Computed values

With RPBE on rescaled r2SCAN geometries, we obtain for an isolated [100] wire in vacuum, 0.97 nm in diameter, of AlMo3 (No. 223) (24 atoms per unit cell, composition Al6Mo18) (remark: functionals differ widely on its moments) a maximum atomic magnetic moment of 0.37 Bohr magnetons, a lowest site magnetic moment (largest moment taken as positive) of -0.06 Bohr magnetons and a sum of local magnetic moments per 24-atom cell of 1.58 Bohr magnetons.
Calculations on an isolated [001] wire in vacuum, 0.48 nm in diameter, of NW2 (No. 141) (12 atoms per unit cell, composition W8N4) with r²SCAN (remark: magnetic here, unlike the bulk, perhaps spuriously; functionals differ widely on its moments; another spin state competes) yield a maximum atomic magnetic moment of 0.31 Bohr magnetons, a lowest site magnetic moment (largest moment taken as positive) of -0.30 Bohr magnetons and a sum of local magnetic moments per 12-atom cell of 0.01 Bohr magnetons.
With r²SCAN, we obtain for an isolated [110] wire in vacuum, 0.92 nm in diameter, of AlNb3 (No. 223) (28 atoms per unit cell, composition Al7Nb21) (remark: magnetic here, unlike the bulk, perhaps spuriously; functionals differ widely on its moments) a maximum atomic magnetic moment of 0.29 Bohr magnetons, a lowest site magnetic moment (largest moment taken as positive) of -0.20 Bohr magnetons and a sum of local magnetic moments per 28-atom cell of 0.76 Bohr magnetons.
With PBEsol, we obtain for an isolated 1.84 nm thick (110) slab of Co (No. 225) (thickness of 15 atomic planes) (remark: a lower magnetic state may have been missed) a maximum atomic magnetic moment of 1.82 Bohr magnetons, a lowest site magnetic moment (largest moment taken as positive) of 1.58 Bohr magnetons and a sum of local magnetic moments per 15-atom cell of 24.52 Bohr magnetons.
With r²SCAN, we obtain for cleavage on the (100) plane of V (Im-3m) (cut between atomic planes 1.49 Å apart) (remark: r2SCAN probably overstates the clean faces' magnetism) a largest magnetic moment on any atom after rigid separation by 1.9 Å of 1.17 Bohr magnetons, a largest magnetic moment on any atom after rigid separation by 2.6 Å of 1.31 Bohr magnetons, a largest magnetic moment on any atom after rigid separation by 3.6 Å of 1.42 Bohr magnetons and a maximum local magnetic moment at large rigid separation of 1.44 Bohr magnetons.
Calculations on an isolated 0.46 nm thick (010) slab of RhSi (No. 62) (thickness of 3 atomic planes) with r²SCAN (remark: magnetic here, unlike the bulk, perhaps spuriously; functionals differ widely on its moments) yield a maximum atomic magnetic moment of 0.31 Bohr magnetons, a lowest site magnetic moment (largest moment taken as positive) of 0.00 Bohr magnetons and a sum of local magnetic moments per 12-atom cell of 1.28 Bohr magnetons.
Calculations on an isolated [100] wire in vacuum, 2.04 nm in diameter, of MoSi2 (No. 139) (78 atoms per unit cell, composition Mo26Si52) with PBEsol on rescaled r2SCAN geometries (remark: functionals differ widely on its moments; its moments gain little, and may vanish with more k-points) yield a maximum atomic magnetic moment of 0.00 Bohr magnetons.
Calculations on (210) cleavage of Mo (No. 229) (split where the atomic layer spacing is 0.70 Å) with r²SCAN (remark: r2SCAN probably overstates the clean faces' magnetism) yield a largest magnetic moment on any atom after rigid separation by 3.6 Å of 0.67 Bohr magnetons and a maximum local magnetic moment at large rigid separation of 0.72 Bohr magnetons.
With r2SCAN on rescaled PBEsol geometries, we obtain for an isolated [100] wire in vacuum, 0.73 nm in diameter, of Ni (No. 225) (14 atoms per unit cell) (remark: a lower magnetic state may have been missed) a maximum atomic magnetic moment of 0.94 Bohr magnetons, a lowest site magnetic moment (largest moment taken as positive) of 0.68 Bohr magnetons and a sum of local magnetic moments per 14-atom cell of 11.51 Bohr magnetons.
With r²SCAN, we obtain for cleavage along a (111) plane doped with Cr at Rh sites in Rh (No. 225) (Γ_Cr = 4.0 nm⁻² (1 per 4 primitive 2D cells), cell charge q = 0, cleaved between atomic planes spaced by 2.19 Å) (remark: r2SCAN probably overstates the clean faces' magnetism) a largest magnetic moment on any atom after rigid separation by 0.25 Å of 2.78 Bohr magnetons, a largest magnetic moment on any atom after rigid separation by 0.45 Å of 2.87 Bohr magnetons, a largest magnetic moment on any atom after rigid separation by 0.65 Å of 2.93 Bohr magnetons, a largest magnetic moment on any atom after rigid separation by 0.9 Å of 2.98 Bohr magnetons, a largest magnetic moment on any atom after rigid separation by 1.4 Å of 3.04 Bohr magnetons and a largest magnetic moment on any atom after rigid separation by 2.2 Å of 3.06 Bohr magnetons.
Calculations on an isolated 2.31 nm thick (111) slab of AlTi (No. 123) (orientation relative to the four-atom cell axes, thickness of 10 atomic planes) with PBEsol on rescaled r2SCAN geometries (remark: a lower magnetic state may have been missed; functionals differ widely on its moments) yield a maximum atomic magnetic moment of 0.51 Bohr magnetons, a lowest site magnetic moment (largest moment taken as positive) of -0.02 Bohr magnetons and a sum of local magnetic moments per 20-atom cell of 1.14 Bohr magnetons.
With PBEsol on rescaled r2SCAN geometries, we obtain for an isolated [110] wire in vacuum, 0.48 nm in diameter, of Mo2N (No. 141) (9 atoms per unit cell, composition Mo6N3) (remark: partly reconstructed from the ideal cut; functionals differ widely on its moments) a maximum atomic magnetic moment of 0.00 Bohr magnetons.
Calculations on an isolated [110] wire in vacuum, 1.91 nm in diameter, of AlCo (No. 221) (102 atoms per unit cell, composition Al51Co51) with r2SCAN on rescaled PBEsol geometries yield a maximum atomic magnetic moment of 1.70 Bohr magnetons, a lowest site magnetic moment (largest moment taken as positive) of -1.70 Bohr magnetons and a sum of local magnetic moments per 102-atom cell of 0.57 Bohr magnetons.
With PBEsol on rescaled r2SCAN geometries, we obtain for an isolated 0.66 nm thick (112) slab of NbP (No. 109) (non-symmetric slab, 6 layers of atoms, niobium-terminated upper face decorated with ordered fluorine adatoms at an areal density of 3.4 nm⁻²) (remark: functionals differ widely on its moments) a maximum atomic magnetic moment of 0.00 Bohr magnetons.
Calculations on an isolated 0.76 nm thick (111) slab of CoSi (No. 198) (asymmetric 12-layer slab, Co-terminated top cut 0.71 Å above the underlying Si layer, ordered H adlayer of 3 atoms nm⁻² on top) with r²SCAN (remark: magnetic here, unlike the bulk, perhaps spuriously; functionals differ widely on its moments) yield a maximum atomic magnetic moment of 0.85 Bohr magnetons, a lowest site magnetic moment (largest moment taken as positive) of -0.24 Bohr magnetons and a sum of local magnetic moments per 25-atom cell of 5.25 Bohr magnetons.
With PBEsol on rescaled r2SCAN geometries, we obtain for an isolated 0.39 nm thick (111) slab of HfN (No. 225) (3 atomic planes thick, hafnium outermost on each side) a maximum atomic magnetic moment of 0.17 Bohr magnetons, a lowest site magnetic moment (largest moment taken as positive) of 0.00 Bohr magnetons and a sum of local magnetic moments per 3-atom cell of 0.34 Bohr magnetons.
With PBEsol on rescaled r2SCAN geometries, we obtain for an isolated [100] wire in vacuum, 0.46 nm in diameter, of Al3Ti (No. 139) (D0₂₂ phase, 4 atoms per 1D unit cell, Al3Ti) (remark: functionals differ widely on its moments) a maximum atomic magnetic moment of 0.17 Bohr magnetons and a sum of local magnetic moments per 4-atom cell of 0.19 Bohr magnetons.
With r²SCAN, we obtain for cleavage along a (111) plane doped with C at Si sites in CoSi2 (No. 225) (fluorite-type structure, 2.05 C per nm² (1 per 4 primitive surface cells), charge-neutral cell, cleaved between atomic planes 1.53 Å apart, Si-terminated on both sides) (remark: r2SCAN probably overstates the clean faces' magnetism) a largest magnetic moment on any atom after rigid separation by 0.45 Å of 0.49 Bohr magnetons, a largest magnetic moment on any atom after rigid separation by 0.65 Å of 0.50 Bohr magnetons, a largest magnetic moment on any atom after rigid separation by 0.9 Å of 0.51 Bohr magnetons, a largest magnetic moment on any atom after rigid separation by 1.4 Å of 0.59 Bohr magnetons, a largest magnetic moment on any atom after rigid separation by 2.2 Å of 0.74 Bohr magnetons and a maximum local magnetic moment at large rigid separation of 0.80 Bohr magnetons.
Calculations on an isolated 1.13 nm thick (11-20) slab of MoP (No. 187) (7-atomic-layer slab, ordered Cl adsorption on the top side at a coverage of 5.6 × 10¹⁴ atoms/cm²) with r²SCAN (remark: magnetic here, unlike the bulk, perhaps spuriously; functionals differ widely on its moments) yield a maximum atomic magnetic moment of 1.41 Bohr magnetons, a lowest site magnetic moment (largest moment taken as positive) of -0.03 Bohr magnetons and a sum of local magnetic moments per 15-atom cell of 1.94 Bohr magnetons.
With PBEsol on rescaled r2SCAN geometries, we obtain for a free-standing 1.48 nm thick (0001) film of VSi2 (P6222) (7 atomic layers) a maximum atomic magnetic moment of 1.02 Bohr magnetons, a lowest site magnetic moment (largest moment taken as positive) of -0.01 Bohr magnetons and a sum of local magnetic moments per 21-atom cell of 2.34 Bohr magnetons.
With RPBE on rescaled r2SCAN geometries, we obtain for a free-standing 1.36 nm diameter [100] nanowire of TiSi2 (Cmcm) (36 atoms per repeat, as Ti12Si24) (remark: functionals differ widely on its moments; its moments gain little, and may vanish with more k-points) a maximum atomic magnetic moment of 0.12 Bohr magnetons, a lowest site magnetic moment (largest moment taken as positive) of 0.00 Bohr magnetons and a sum of local magnetic moments per 36-atom cell of 0.33 Bohr magnetons.